Computed values

We ran HSE06 on a defect pair of a vanadium interstitial defect and Au at a substitutional site in diamond cubic elemental silicon (charge 0, spin 1, about C3v symmetry, nucleus: Si with 4 Si at 2.36 to 2.42 Å and 1 V at 2.74 Å, 2.74 Å from the atom with the most spin, mean of 3 alike) (remark: the isotropic part lacks core polarization) and found that its principal ²⁹Si hyperfine value (smallest in size) is -4.38 MHz, its principal ²⁹Si hyperfine value (middle in size) is 7.92 MHz and its principal ²⁹Si hyperfine value (largest in size) is 8.82 MHz. When a bilayer of WSSe (S-W-Se from the bottom) on WSSe (Se-W-S from the bottom) sliding from AbA BcB to AbA CaC stacking (compressed along the stacking direction at 4 GPa, stacking written bottom first, anions in caps) is calculated with r2SCAN+rVV10 (remark: not checked against measurements), the lattice constant (fixed at the lone layer's) is 3.237 Å, the magnitude of the electrostatic potential step across a lone WSSe layer on this lattice is 0.716 V, the change in the electrostatic potential step (vacuum above minus below) is 238.6 mV, the switchable 2D polarization (half the magnitude of the change in the vertical dipole per area) is 1.056 pC/m, the sliding barrier is 37.09 meV per unit cell and the sliding barrier per area is 4.088 meV/Å². We ran r2SCAN+rVV10 on an F atom (bonded to C; one of 7 alike) of intact adsorbed octafluorocyclobutane on clean (001) face of TiSi₂ in the C54 structure (θ = 0.64 nm⁻²) (remark: the thin slab distorts; the surface is metastable, as it has a lower form; at best metastable, as a reacted form is lower) and found that its bond length F-C is 1.33 Å and its height above the adsorbate-free surface's top heavy atom is 6.0 Å. We ran r2SCAN on a Zn atom (neighbours O at 1.95, 1.95, 2.01 and 2.04 Å; nearest metal Zn at 2.78 Å; 2.17 Å from the defect) at interstitial H (charge +1; as a hydroxyl; nearest metals Zn at 2.2 Å, Zn at 2.3 Å, Zn at 2.5 Å, Zn at 2.7 Å and Zn at 2.7 Å) in amorphous In-Zn mixed oxide with a molar In-to-Zn ratio of 1:3 (remark: such values missed their lab check; a learned potential made the glass; the sign means little, as η is near 1) and found that its quadrupole coupling C_Q of ⁶⁷Zn is 10.5 MHz and its field-gradient asymmetry η is 0.98. When Na and In co-doped wurtzite ZnO (16.7% and 16.7% of cation sites, respectively) (stress-free, Zn₃₂Na₈In₈O₄₈ SQS supercell, one configuration) is calculated with HSE06 (remark: not checked against measurements), the static permittivity perpendicular to c (at fixed strain) is 8.86 and the static permittivity along c (at fixed strain) is 9.78. We ran ωB97X-D3(BJ) on the gas-phase ligand-exchange reaction HfI₄ + GeH₄ → HfHI₃ + GeH₃I and found that its Hf-H distance (new bond in the first product) is 1.82 Å, its Hf-H Mayer bond order (new bond in the first product) is 0.99, its Hirshfeld charge on the Hf in the first product is 0.46 e, its Ge-I distance (new bond in the second product) is 2.49 Å, its Ge-I Mayer bond order (new bond in the second product) is 1.04 and its Hirshfeld charge on the Ge in the second product is 0.27 e. We ran r2SCAN on a Zn atom (bonded to 4 O; 2.91 Å from the defect) at an O vacancy holding two H (charge 0; as two H on metals; the missing O was bonded to 2 In and 2 Zn; nearest metals Zn at 2.1 Å, Zn at 2.1 Å, In at 2.2 Å, In at 2.8 Å and Zn at 3.2 Å) in amorphous In-Zn mixed oxide with a molar In-to-Zn ratio of 1:5 (remark: not checked against measurements; a learned potential made the glass; with the core hole its sign may differ) and found that its initial-state Zn 1s binding-energy shift (relative to its element's mean in the defect-free film) is 0.06 eV and its initial-state Zn 1s binding-energy shift (relative to the same atom without the defect) is 0.09 eV. We ran a mean-field microkinetic model on r2SCAN+rVV10//rev-vdW-DF2 (worse than guessing on published processes) on thermal ALD of Ni on Ni(111) from NiCp(NO), then O2, then NH3 (doses: 10 Pa for 2 s then 100 Pa for 10 s then 100 Pa for 10 s, with 5 s purges) (remark: this model missed its lab check; the model has no sink for the precursor's carbon, so any that stays limits growth; saturation is unsure, as dense layers rebuild the surface) and found that its lowest temperature of the ALD window (scanned from 50 to 400 °C) is 275 °C. We ran DD-r2SCAN on a Cr dopant on a Ti site in antiferrodistortive strontium titanium oxide (net spin moment: 1 μB for charge +1, 2 μB for charge 0) (remark: depends on the cell's size; may include a distortion of the host itself) and found that its transition level above valence band (+1/0) is 0.98 eV and its transition level below conduction band (+1/0) is 2.77 eV. We ran ωB97X-D3(BJ) on the gas-phase abstraction Ti(CH3CH(CH3)O)4 + CH3 → Ti(CH3CH(CH2)O)(CH3CH(CH3)O)3 + CH4 and found that its Hirshfeld charge on the Ti in the first product is 0.60 e, its C-H distance (new bond in the second product) is 1.10 Å, its C-H Mayer bond order (new bond in the second product) is 1.00 and its Hirshfeld charge on the C in the second product is -0.17 e. When the gas-phase dissociative electron attachment e⁻ + Co(CO)2(NO)(NCMe) → Co(CO)2(NCMe)⁻ + NO (NCMe: acetonitrile) is calculated with PBE0-D3(BJ)//ωB97X-D3(BJ) (remark: not checked against measurements; the double hybrid and the other functionals disagree), the thermochemical threshold energy at 0 K is 0.14 eV. We ran HSE06 on In on Ga's site next to interstitial N in wurtzite GaN in P63mc (net spin 1 μB at charge 0 and 0 μB at charge -1) (remark: the pair isn't bound at some charges; such energies were too low in their lab check) and found that its vertical photoionization energy (electron release from charge -1) is 1.44 eV and its vertical emission energy if radiative (hole capture at charge -1) is 1.78 eV.